Computed values

Q: What does HSE06 on r2SCAN geometries (VASP) give for N substituting for Si at the (0001) triple Shockley-type stacking fault, (5,3) in Zhdanov notation, in silicon carbide in P6_3mc (4H polytype, Zhdanov numbers counted towards the Si face, charge +1, relative to its cubic site in the bulk on the polar fault's lower-energy side) (remark: not checked against measurements; uncertain by about 0.01 eV from the potential step across the fault)?
A: The site energy (0.9 Å from the fault's middle towards the anion face, in cubic stacking) is 0.193 eV, the site energy (1.6 Å from the fault's middle towards the cation face, in hexagonal stacking) is 0.252 eV and the site energy (3.5 Å from the fault's middle towards the anion face, in cubic stacking) is 0.115 eV.

Task: estimate the HSE06 on r2SCAN geometries (VASP) result for chromium interstitial at an intrinsic-type stacking fault with (111) fault plane in germanium in Fd-3m (charge +1, relative to its lowest site in the bulk) (remark: not checked against measurements).
Answer: site energy (1.6 Å from the fault's middle, beside 6 Ge) -0.127 eV

Q: What does r2SCAN (VASP) give for Sn on Ga's site at the coherent twin boundary on (111) in GaAs in F-43m (a rotation twin, charge +1, relative to its site in the bulk on the polar fault's lower-energy side) (remark: not checked against measurements; uncertain by about 0.005 eV from the potential step across the fault)?
A: The site energy (1.2 Å from the fault's middle towards the anion face, in hexagonal stacking) is -0.028 eV, the site energy (2.0 Å from the fault's middle towards the cation face, in cubic stacking) is -0.015 eV, the site energy (4.5 Å from the fault's middle towards the anion face, in cubic stacking) is 0.002 eV and the site energy (5.3 Å from the fault's middle towards the cation face, in cubic stacking) is -0.001 eV.